Simulation summary

[HSE06 ΔSCF on r2SCAN+rVV10 geometries] HfO₂(1̄11) (monoclinic, hydroxylated, 2.3 terminal OH + 2.3 bridging OH + 2.3 H₂O per nm²), C atom (bonded to O and 2 C; one of 2 alike) of intact adsorbed acetylacetone (enol), θ = 0.76 nm⁻² (remark: not checked against measurements; at best metastable, as a reacted form is lower; less sure, as electrons probably drifted into a level that the hole pulls down): core-level C 1s binding-energy shift (relative to C bonded to O and 2 C in gaseous Hacac, C-O 1.25 Å, C-C 1.43 to 1.50 Å) = 0.12 eV
[HSE06 ΔSCF on r2SCAN+rVV10 geometries] α-cristobalite SiO2(101) with 4.9 single silanols per nm², C atom (in C12H14O3Y; bonded to 3 C and Y; C-C 1.41 to 1.50 Å, C-Y 2.69 Å) of the adsorbed product of the step O-Y(MeCp)2* + O3 → O-Y(MeCp)(MeCpO3)* (earlier: Y(MeCp)3 binds at O-H and loses MeCp as MeCpH), coverage 0.61 per nm² (remark: not checked against measurements; the product may have lower forms): core-level C 1s binding-energy shift (relative to C bonded to 3 C and Y in gaseous Y(MeCp)3) = -0.15 eV